Simulation summary

Compound; Space group; Functional; Remark; Ratio of bulk modulus to shear modulus; vl [km/s]; Shear sound velocity [km/s]; Debye-averaged speed of sound [km/s]; ΘD [K]; κph,min [W/(m K)]
thallium samarium tungsten oxide (TlSmW₂O₈); C2/c; r²SCAN; -; 2.27; 4.37; 2.30; 2.58; 320; 0.87
Ti₁₀Si₃Sb₃; P6̄2m; r²SCAN; metallic, and in good metals electrons carry most of the heat; 2.54; 5.89; 3.00; 3.36; 389; 1.0
Y₈GeTe₄S₃; R3̄m; r2SCAN+rVV10; metallic, and in good metals electrons carry most of the heat; 1.62; 4.98; 2.90; 3.22; 326; 0.69
TbRu4P12; Im-3; r²SCAN; metallic, and in good metals electrons carry most of the heat; 1.64; 7.32; 4.25; 4.71; 564; 1.4
barium palladium sulfide (Ba₂PdS₃); Immm; r2SCAN+rVV10; -; 1.91; 4.37; 2.43; 2.70; 269; 0.57
calcium lanthanum yttrium selenide (Ca₂LaYSe₄); P2/m; r2SCAN+rVV10; metallic, and in good metals electrons carry most of the heat; 1.66; 4.85; 2.80; 3.11; 314; 0.67
vanadium cobalt rhodium germanide (V₂CoRhGe₂); Pm; r²SCAN; -; 2.39; 6.19; 3.21; 3.59; 436; 1.2
Co2NiIrAl4; R-3m; r²SCAN; metallic, and in good metals electrons carry most of the heat; 1.65; 6.40; 3.70; 4.11; 531; 1.4
ordered Ag₂Se₀.₅S₀.₅; P4mm; r²SCAN; -; 2.58; 2.44; 1.23; 1.38; 143; 0.33
K₃Re₂OBr₁₀; I422; r2SCAN+rVV10; -; 1.91; 2.72; 1.51; 1.68; 162; 0.34
sodium antimonide (NaSb); P2₁/c; r2SCAN+rVV10; -; 2.15; 3.06; 1.64; 1.83; 177; 0.37
sulfur trioxide; P2₁/c; r2SCAN+rVV10; -; 1.51; 3.51; 2.08; 2.31; 294; 0.78